Computed values

## orthorhombic Sc₂TaNbRu₂Fe₂ (Pma2, no. 28), 2 + 2 superlattice
GGA-PBEsol results
avg. distance from Nb to its 8 NNs: 2.636 Å

## orthorhombic NbWMo₆ (Pmmm, no. 47), 2 + 2 superlattice
GGA-PBE results
avg. distance from Nb to its 8 NNs: 2.775 Å